DFT results

Compound, System, Functional, Remark, Average length of the stretching bonds [Å], Bond-projected interatomic force constant in Cartesian coordinates [eV/Å²], Weight of the assigned motion in the band [%]
amorphous SiO₂ surface model (OH coverage = 4.1 nm⁻²), "band of the C-C stretch of CH3 bonded to C (mixed with the N-C stretch of CH3 bonded to N; the higher in wavenumber of 2 such; one mode per cell) at the reacting site before the step O-H* + O-Hf(NEtMe)3* → (O)2Hf(NEtMe)2* + HNEtMe (earlier: Hf(NEtMe)4 binds at O-H and loses NEtMe as HNEtMe), 1.5 nm² cell", r²SCAN+rVV10, "one small patch, and a learned potential made the glass", 1.516, 19.4, 42